- Ag$_{3}$Sr$_{4}$As$_{4}$ [P6$_{3}$/mmc, No. 194]: DFT-PBEsol formation energy per atom -0.82 eV per atom
- SnPt$_{6}$Ti [P4/mmm, No. 123]: DFT-r2SCAN formation energy per atom -0.67 eV per atom
- KGaBr4 [R3c]: r²SCAN+rVV10 formation energy per atom -1.35 eV per atom
- W$_{11}$TaGaSe$_{6}$S$_{18}$ [P6$_{3}$/mcm, No. 193]: r²SCAN+rVV10 formation energy per atom -0.82 eV per atom
- InHgCuTe$_{3}$ [Cm, No. 8]: r²SCAN+rVV10 formation energy per atom -0.27 eV per atom
- GdAl23TiSi5O48 [Pm]: DFT-r2SCAN formation energy per atom -3.20 eV per atom
- BaNb2O4 [Pbcm]: DFT-r2SCAN formation energy per atom -2.85 eV per atom
- Ta$_{2}$MgYN$_{5}$ [Cmcm, No. 63]: DFT-HSE06 formation energy per atom -1.33 eV per atom